Experimentally, undoped AlN (zincblende, F-43m) has a band gap of 5.4 eV (0 K). Neutral Vac_Al in AlN [No. 216] (54-atom cell) was studied in HSE06@PBE, where its theoretical widest band gap in the vicinity of the Fermi level equals 1.954 eV, its theoretical energy gap between occupied and unoccupied states equals 0.574 eV, its net spin magnetisation per cell equals 2.999 μ_B and its maximum spin magnetic moment on a single atom equals 0.225 μ_B.

Within HSE06@PBE, S_I (site 2 of 3) in a sheet of ordered MgI0.75Br1.25 (16.7% S) is found to have a theoretical widest band gap in the vicinity of the Fermi level of 3.617 eV, a theoretical energy gap between occupied and unoccupied states of 1.466 eV, a net spin magnetisation per cell of 1 μ_B and a maximum spin magnetic moment on a single atom of 0.349 μ_B.

Cd_In (site 5 of 6) in In6Te3Se2S [No. 156] (5.56% Cd) was studied in r2SCAN+D3(BJ), where its theoretical widest band gap in the vicinity of the Fermi level equals 0.298 eV and its theoretical energy gap between occupied and unoccupied states equals 0.000 eV.

Sb substituting for Se in GeSSe [Cc] (8.33% Sb) was studied in DFT-PBE, where its theoretical widest band gap in the vicinity of the Fermi level equals 0.545 eV and its theoretical energy gap between occupied and unoccupied states equals 0.338 eV.

Within DFT-PBE, C_N (next to 3 Al and 1 Ga) in ordered In0.25Ga0.25Al0.5N [No. 6] (6.25% C) (remark: doubtful) is found to have a theoretical widest band gap in the vicinity of the Fermi level of 1.455 eV.

Neutral Mg_Cd (site 2 of 3) in ordered Mg0.2Cd0.6Zn0.2Te [No. 8] (30-atom cell) was studied in HSE06@PBE, where its theoretical widest band gap in the vicinity of the Fermi level equals 2.034 eV and its theoretical energy gap between occupied and unoccupied states equals 2.034 eV.

Neutral Vac_H in BaLiH3 [No. 221] (40-atom cell) was studied in LDA (VWN), where its theoretical widest band gap in the vicinity of the Fermi level equals 1.365 eV and its theoretical energy gap between occupied and unoccupied states equals 0.000 eV.

Experiment gives Zn0.8Mg0.2O (alloy, wurtzite, P63mc) an optical gap of 3.75 eV (film, 300 K, nominal composition, Mg fraction 0.1725 by EDX, Tauc plot of absorption). MgZn4O5 [Imm2] was studied in DFT-PBEsol, where its theoretical widest band gap in the vicinity of the Fermi level equals 0.994 eV and its theoretical energy gap between occupied and unoccupied states equals 0.994 eV.